First-principles data

Al₃Lu (Pm3̄m)
functional: PBEsol + defect scattering theory
remark: not checked against measurements; this defect holds the excess only below a site fraction of about 6e-09 at 400 °C
residual resistivity per at.% of excess Lu (dilute limit, with Al vacancy as the compensating defect): 44.0 μΩ cm